Computed values

formula  symmetry  case  functional  remark  result
free-standing Hf$_{0.5}$Zr$_{0.5}$O$_2$ slab (parent phase: polar orthorhombic Pca21, orientation: (101), cation layers: 4)  -  c-axis polarization, alternating hafnium and zirconium planes, uptake of 1 OH⁻ per 37 Å² on the positive face and as many H⁺ on the negative face  HSE06 on r2SCAN+rVV10 geometries  not checked against measurements; sensitive to the arrangement of H; the k-mesh can miss a band edge  ionisation energy of the positively polarised face 6.80 eV; ionization energy (IE) at the face with negative polarization charge 6.96 eV; depth of the conduction band minimum below the vacuum level of the positive polar face 1.47 eV; E$_{vac}$ − E$_{CBM}$ at the negative polar face 1.63 eV; calculated energy gap (counting any surface states) 5.3 eV
wurtzite BeO  P63mc  Hf on Be's site, charge +2, no free-carrier scattering, 1e20 defects/cm³, averaged over directions  PBEsol (partly with r2SCAN force constants) + T-matrix and Boltzmann transport  the same calculation in r2SCAN missed its lab check on dopants that give free carriers; the defect's scattering is probably a little low; rough, as a distortion around the defect is nearly unstable  lattice thermal conductivity suppression (1 − κ$_L$/κ$_L$,0) at 300 K 66 %; additional thermal resistivity at 300 K 5.1 m K/kW
gaseous Ir(CO)(NO)  -  name: carbonyl(nitrosyl)iridium  CCSD(T)//ωB97X-D3(BJ)  not checked against measurements; spin-contaminated  adiabatic ionization energy (AIE) 8.82 eV
titanium aluminide  No. 123  freestanding 0.23-nm-thick (111)-oriented thin film, 1 atomic layer thick, indices refer to the four-atom unit cell  PBEsol on rescaled r2SCAN geometries  -  DOS at E$_F$ 1.36 states/(eV atom)
amorphous MoO3 with 4.1 OH per nm² (a model of molybdenum's native oxide), carrying the product of O-H* + MoO2Cl2 → O-MoO2Cl* + HCl  -  reaction MoO2Cl* + H2 → MoHOCl(OH)*, A = 1.46 nm² per cell  rev-vdW-DF2//r2SCAN+rVV10  not checked against measurements; one patch of a glass that a learned potential made; the precursor's own reaction is doubtful  surface reaction barrier starting from the adsorbed state 1.50 eV; E$_{TS}$ relative to the separated reactants 1.45 eV; reaction energy to the adsorbed products, relative to the separated reactants 0.27 eV
4H-silicon carbide  -  point defect $\mathrm{B_{C}}$, 4H polytype, charge 0, spin 1/2, on the quasi-cubic site of C, about C1 symmetry, nucleus: B with 4 Si at 1.92 to 1.99 Å, part of the defect and with the most spin  HSE  in a test radical the isotropic part was over 25% off the all-electron value  ¹¹B Fermi contact term A$_{iso}$ 7.55 MHz; axial part b of the boron-11 hyperfine tensor (where A∥ = a + 2b) 23.2 MHz
shorted capacitor of wurtzite Al0.67Sc0.33N (0001) on Pt(111) and under Ti-ended TiN(111)  -  8 cation planes thick, ordered alloy with zigzag chains of the rarer cation, fcc Pt and rock-salt TiN strained to fit the film, abrupt single-domain model, polarized away from the top interface  HSE06 band edges on the r2SCAN+rVV10 line-up  this method missed its lab check; the top electrode is strained by up to 5.6%  electron barrier height for polarization directed away from the interface 1.04 eV; Φ$_n$ (P pointing toward the interface) 2.58 eV; p-type Schottky barrier with polarisation pointing away from the interface 3.29 eV; p-type SBH (polarization into the interface) 1.75 eV
elementary step CH$_3$C(CH$_2$)CH$_2$* → TMM* + H* on Ru(0001) (TMM = trimethylenemethane)  -  tmm: trimethylenemethane  RPBE//rev-vdW-DF2  -  activation energy from the adsorbed reactant 0.35 eV